First-principles data

Compound; Theory; Remark; Energy change upon incorporation by exchange with a surface atom [eV]
a single Mo adatom on Cu(111) with W in a quarter of its top layer; DFT (PBEsol); "the adatom is metastable, as it's lower once it enters or rearranges the surface; functionals disagree on its spin; the added element's arrangement is assumed"; 0.259